{"formula": "HfRhCuAl", "sg": "F4̄3m", "xc": "HISS", "remark": "without LO-TO splitting", "highest optical phonon frequency at Γ [1/cm]": 259}
{"formula": "Co₃CuAl₄", "sg": "P4/mmm", "xc": "SevenNet-0 (machine-learned potential)", "remark": "without LO-TO splitting", "highest optical phonon frequency at Γ [1/cm]": 342}
{"formula": "YAgS2", "sg": "C2", "xc": "PET-OMAD-S (machine-learned potential)", "remark": "without LO-TO splitting", "highest optical phonon frequency at Γ [1/cm]": 288}
{"formula": "RbYS2", "sg": "R-3m", "case": "at 0.5 GPa", "xc": "DFT-PBEsol", "remark": "without LO-TO splitting", "highest optical phonon frequency at Γ [1/cm]": 271}
{"formula": "AgInI4", "sg": "I-4", "case": "at 3 GPa", "xc": "r²SCAN+D3(BJ)-ATM", "remark": "without LO-TO splitting", "highest optical phonon frequency at Γ [1/cm]": 190}
{"formula": "NaLuRuH6", "sg": "F-43m", "case": "+6.75% shear strain between [110] and [001]", "xc": "DFT-PBEsol", "remark": "without LO-TO splitting", "highest optical phonon frequency at Γ [1/cm]": 1868}
{"formula": "Sc₂SeI₄", "sg": "I4/mmm", "xc": "DFT-PBEsol", "remark": "without LO-TO splitting", "highest optical phonon frequency at Γ [1/cm]": 142}
{"formula": "NaAgLiSb", "sg": "P6₃mc", "case": "+0.5% (0001) biaxial strain", "xc": "DFT-PBEsol", "remark": "without LO-TO splitting", "highest optical phonon frequency at Γ [1/cm]": 326}
{"formula": "Rb₃K₃TeS₂Se₃", "sg": "R3", "case": "uniaxial strain ∥ [11̄00]: -0.75%", "xc": "DFT-HSE06", "remark": "without LO-TO splitting", "highest optical phonon frequency at Γ [1/cm]": 373}
{"formula": "Ti2Pt2GePb", "sg": "R3m", "xc": "PET-OMAD-S (machine-learned potential)", "remark": "without LO-TO splitting", "highest optical phonon frequency at Γ [1/cm]": 283}
{"formula": "In7N2P4As", "sg": "R3m", "case": "-1.5% uniaxial strain along [11-20]", "xc": "PET-MAD-S 1.6 (machine-learned potential)", "remark": "without LO-TO splitting", "highest optical phonon frequency at Γ [1/cm]": 533}
{"formula": "GeSnS₃Te", "sg": "P3m1", "xc": "r²SCAN+D3(BJ)", "remark": "without LO-TO splitting", "highest optical phonon frequency at Γ [1/cm]": 353}